First-principles data

La2GaAl2Si [P-6m2]
functional: r2SCAN meta-GGA
real part of the dielectric function at 633 nm: 3.0
imaginary permittivity ε″ at 633 nm: 18